Calculated properties

## amorphous HfO$_2$ with 6.7 OH/nm², reaction O-H* + MoCp2H2 → O-MoH2(C5H5)* + CpH (MoCp2H2 = bis(cyclopentadienyl)dihydridomolybdenum), 1.19 nm² cell, gas at 10 Pa
transition-state theory on ωB97M-V//r²SCAN+rVV10 results
remark: r2SCAN+rVV10 missed its lab check on sticking probabilities; an upper limit; its electronic state is in doubt; one patch of a glass that a learned potential made
log10 of the net rate per site in s⁻¹, ignoring competing reactions (150 °C): -17.1
log10 of the net rate per site in s⁻¹, ignoring competing reactions (250 °C): -11.6
log10 of the net rate per site in s⁻¹, ignoring competing reactions (350 °C): -9.5
log10 of the net rate per site in s⁻¹, ignoring competing reactions (450 °C): -8.3

## pristine NiSi(010) in the Pnma setting, where b is the smallest lattice parameter, reaction [C6H5N]H* + Hf(NMe2)4 → [C6H5N]Hf(NMe2)3* + HNMe2 (Hf(NMe2)4 = tetrakis(dimethylamido)hafnium) at a full inhibitor layer of aniline (bound by aniline → C6H6N* + H*; 2.7 per nm²), 1.13 nm² cell, gas at 10 Pa
transition-state theory on rev-vdW-DF2//r²SCAN+rVV10 results
remark: not checked against measurements; other bonds change too; the slab has a lower form; with estimated vibrations
Arrhenius activation energy of desorption of the gaseous product (250 °C): 0.64 eV
log10 of the rate constant of desorption of the gaseous product in s⁻¹ (250 °C): 12.4

## Ru (0001), bare, H2O adsorbed on a full inhibitor layer of octylphosphonic acid (bound by OctPO3H2 → PC8H18O3* + ½ H2; 5.7 per nm²), 1.57 nm² cell
transition-state theory on rev-vdW-DF2//r²SCAN+rVV10 results
remark: r2SCAN+rVV10 missed its lab check on layers' densities and losses; includes a rearrangement of the surface
Arrhenius activation energy of molecular desorption (250 °C): 0.86 eV
log10 of the rate constant of molecular desorption in s⁻¹ (150 °C): 6.7
log10 of the rate constant of molecular desorption in s⁻¹ (250 °C): 8.7
log10 of the rate constant of molecular desorption in s⁻¹ (350 °C): 10.0
log10 of the rate constant of molecular desorption in s⁻¹ (450 °C): 10.9

## bare (100) face of TiN, reaction [C2H5S]* + Ru(tmm)(CO)3 → [C2H5S]Ru(tmm)(CO)2* + CO (Ru(tmm)(CO)3 = tricarbonyl(trimethylenemethane)ruthenium) at a full inhibitor layer of diethyl sulfide (bound by Et2S → C2H5S* + C2H5*; 2.2 per nm²), less one molecule per cell,, 1.78 nm² cell
rev-vdW-DF2//r²SCAN+rVV10 results
remark: not checked against measurements
reaction energy (from the separated reactants to the adsorbed products): -0.16 eV

## W (110), bare, reaction [C6H5N]H* + Hf(NMe2)4 → [C6H5N]Hf(NMe2)3* + HNMe2 (Hf(NMe2)4 = tetrakis(dimethylamido)hafnium) at a full inhibitor layer of aniline (bound by aniline → C6H6N* + ½ H2; 2.7 per nm²), less one molecule per cell,, 1.48 nm² cell, gas at 10 Pa
transition-state theory on optB88-vdW//r²SCAN+rVV10 results
remark: not checked against measurements; its electronic state is in doubt; with estimated vibrations
Arrhenius activation energy of the reaction from the adsorbed state (250 °C): 0.43 eV
log10 of the rate constant of the reaction from the adsorbed state in s⁻¹ (250 °C): 4.4
log10 of the reverse rate constant in s⁻¹ (250 °C): 7.2
log10 of the reaction probability per collision (250 °C): -4.5

## 4H-SiC(0001), with one H on each top Si atom, reaction Si-H* + Ru(dmbd)(CO)3 → Si-Ru(CO)3(dmbd·H)* (Ru(dmbd)(CO)3 = tricarbonyl(2,3-dimethylbutadiene)ruthenium), 0.98 nm² cell
optB88-vdW//r²SCAN+rVV10 results
remark: r2SCAN+rVV10 missed its lab check on barriers; on the hexagonally stacked one of this polytype's two terraces
activation barrier (from the adsorbed state): 2.28 eV
transition-state energy (relative to the separated reactants): 1.67 eV

## hydrogen-terminated germanium (100) (2×1, one hydrogen per dimer atom) compared to amorphous SiO$_2$ with 4.1 OH groups per square nanometer, initial uptake of SnCl4 with no inhibitor, precursor at 10 Pa
transition-state theory on optB88-vdW//r²SCAN+rVV10 (no better than guessing on published processes) results
remark: r2SCAN+rVV10 missed its lab check on sticking probabilities; first steps on ideal surfaces, not a film's selectivity; one patch of a glass that a learned potential made; the limits are for a further step that takes 1 s or no time; the slab has a lower form; this approach missed its lab check on selectivity; uptake on H-terminated Ge is rough; uptake on SiO2 may be too low
lower limit of log10 of the uptake rate on H-terminated Ge over that on SiO2 (250 °C): -3.5
lower limit of log10 of the uptake rate on H-terminated Ge over that on SiO2 (400 °C): -2.4
upper limit of log10 of the uptake rate on H-terminated Ge over that on SiO2 (250 °C): -1.9
upper limit of log10 of the uptake rate on H-terminated Ge over that on SiO2 (400 °C): -1.3

## amorphous Al$_2$O$_3$ with 7.2 OH/nm², MoO2Cl2 adsorbed on a full inhibitor layer of octylphosphonic acid (bound by OctPO3H2 → OctPO3H2*; 4.5 per nm²), less one molecule per cell,, 1.11 nm² cell, gas at 10 Pa
transition-state theory on rev-vdW-DF2//r²SCAN+rVV10 results
remark: not checked against measurements; one patch of a glass that a learned potential made; the reference layer relaxed to a lower form; the slab has a lower form; with estimated vibrations
log10 of the equilibrium fractional coverage by the intact molecule, ignoring reactions (400 °C): -8.8

## Si-OH/Ge-H-terminated Si$_{0.5}$Ge$_{0.5}$(100), every dimer having OH on its Si and H on its Ge, on alternate sides of the row, reaction O-[C3H9Si]* + HfCl4 → O-HfCl3* + [C3H9Si]Cl at a full inhibitor layer of (dimethylamino)trimethylsilane (bound by SiMe3(NMe2) + H* → SiC3H9* + C2H7N; 3.3 per nm²), less one molecule per cell,, 1.22 nm² cell
r²SCAN+rVV10 results
remark: not checked against measurements; one random arrangement of the alloy
transition-state energy (relative to the separated reactants): 1.18 eV
activation barrier (from the adsorbed state): 2.28 eV
reaction energy (from the separated reactants to the adsorbed products): 0.19 eV
reaction energy (from the separated reactants to the separated products): -0.05 eV

## amorphous Si3N4 with 4.3 NH2 and 4.3 NH per nm², carrying the product of Ru(PhEt)(Et-chd) → Ru(PhEt)* + Et-chd, reaction Ru(PhEt)* + H2 → Ru(H2)* + PhEt (with the co-reactant's H-H bond parted), 1.16 nm² cell
rev-vdW-DF2//r²SCAN+rVV10 results
remark: not checked against measurements; a lower path may exist; from a constrained structure, not a true saddle; its edge-sharing tetrahedra may be unusually reactive; one patch of a glass that a learned potential made; the precursor's own reaction is doubtful; the reference surface relaxed to a lower form; the slab has a lower form; the surface rearranged as it relaxed
transition-state energy (relative to the separated reactants): 0.66 eV

## a-MoO$_3$ surface (4.1 OH nm⁻²) representing the native oxide of molybdenum, reaction [C2H5O]* + Ru(EtCp)2 → EtCp* + [C2H5O]Ru(EtCp) (Ru(EtCp)2 = bis(ethylcyclopentadienyl)ruthenium) at a full inhibitor layer of ethanol (bound by EtOH + OH* → C2H5O* + H2O; 3.4 per nm²), less one molecule per cell,, 1.46 nm² cell
rev-vdW-DF2//r²SCAN+rVV10 results
remark: not checked against measurements; one patch of a glass that a learned potential made
reaction energy (from the separated reactants to the separated products): 2.18 eV

## amorphous SiO2 with 4.1 OH per nm², Mo(CO)6 adsorbed on a full inhibitor layer of octylphosphonic acid (bound by OctPO3H2 + OH* → PC8H18O3* + H2O; 4.1 per nm²), less one molecule per cell,, 1.45 nm² cell, gas at 10 Pa
transition-state theory on ωB97M-V//r²SCAN+rVV10 results
remark: not checked against measurements; one patch of a glass that a learned potential made; the reference layer relaxed to a lower form; the slab has a lower form; with estimated vibrations
log10 of the equilibrium fractional coverage by the intact molecule, ignoring reactions (250 °C): -8.2